Calculated properties

## Mg6Ni16Ge7 (Fm-3m)
r2SCAN results
heat of formation: -0.36 eV atom⁻¹

## Cr2O3F (Pmc2_1)
r2SCAN+U results
crystallographic density Dx: 4.41 g/cm^3
decomposition energy ΔEd (compound minus competing phases): 52 meV atom⁻¹
total DOS at the Fermi energy: 0.06 per eV per atom

## LiTi2V2O6 (C2)
r2SCAN results
cell volume per atom: 9.7 Å³/atom

## Sr2BeF6 (P-3m1)
HSE06 results
heat of formation: -3.69 eV atom⁻¹

## ScFe2Sn2 (Pbcm)
PBE results
maximum local moment m_max: 2.25 μ_B
magnetization: 0.00 T
magnetic energy difference ΔE = E_other − EFM (lowest-energy other order): -79 meV per magnetic atom

## K2LiScP2 (Ibam)
HSEsol results
net spin moment: 0.00 μB/atom

## Zr2NiAl4Si2 (I4/mmm)
PBE results
cell volume per atom: 16.5 Å³/atom

## KNiRuO4 (P-1)
PBE+U results
cell volume per atom: 14.5 Å³/atom

## LiCrO2 (P63mc)
r2SCAN+U results
net spin moment: 0.00 μB/atom

## Cs2Sr8S9 (R-3m)
r2SCAN results
heat of formation: -2.22 eV atom⁻¹

## CaCrSiO5 (C2/c)
HSE06 results
calculated direct band gap: 2.06 eV

## Re3P (C2/m)
PBE results
crystallographic density Dx: 17.16 g/cm^3
atomisation energy per atom: 6.86 eV atom⁻¹
total DOS at the Fermi energy: 0.58 per eV per atom

## CaRe4Al8 (I4/mmm)
r2SCAN results
crystallographic density Dx: 7.84 g/cm^3
decomposition energy ΔEd (compound minus competing phases): 40 meV atom⁻¹
atomisation energy per atom: 5.02 eV atom⁻¹
total DOS at the Fermi energy: 0.42 per eV per atom

## Ti2Al3B4 (P3m1)
r2SCAN results
cell volume per atom: 11.3 Å³/atom

## Li2PtH6 (Fm-3m)
r2SCAN results
calculated direct band gap: 4.92 eV

## Co2MnFe2SnO8 (C2/m)
r2SCAN+U results
crystallographic density Dx: 5.50 g/cm^3
decomposition energy ΔEd (compound minus competing phases): 31 meV atom⁻¹

## NaNiAsO4 (R-3)
r2SCAN+rVV10 results
calculated electronic band gap: 2.96 eV

## Ra2NbMoO6 (Fm-3m)
HSE06 results
cell volume per atom: 14.1 Å³/atom

## SrCaAl4O8 (Imm2)
DD-r2SCANH with spin-orbit coupling results
calculated electronic band gap: 8.07 eV

## Eu3Ir4Ge4 (I-43m)
r2SCAN results
maximum local moment m_max: 6.76 μ_B
magnetization: 0.00 T
magnitude of the spin polarisation of the Fermi-level density of states: 0.0 %
magnetic energy difference ΔE = E_other − EFM (lowest-energy other order): -4 meV per magnetic atom

## Sr3WO6 (R-3)
r2SCAN results
crystallographic density Dx: 5.63 g/cm^3
decomposition energy ΔEd (compound minus competing phases): 22 meV atom⁻¹
atomisation energy per atom: 6.01 eV atom⁻¹

## ε-TiO, double counting: fixed, kelvin: 600
PBEsol+DMFT at 600 K with a fixed double counting, paramagnetic results
paramagnetic DMFT band gap: 0.0 eV
effective mass enhancement from dynamical mean-field theory: 1.2
DMFT electronic specific heat coefficient per formula unit: 0.50 mJ/(mol K²)
largest screened local moment along one axis from paramagnetic DMFT: 0.1 μ_B
largest equal-time local moment along one axis in DMFT: 1.50 μ_B

## TlTaO4 (I4_1/a)
HSE06+D3 results
cell volume per atom: 11.8 Å³/atom

## PbZnF6 (R-3)
r2SCAN results
F2 release energy: 2.60 eV per molecule
weight fraction released as F2 in the first step: 4.9 %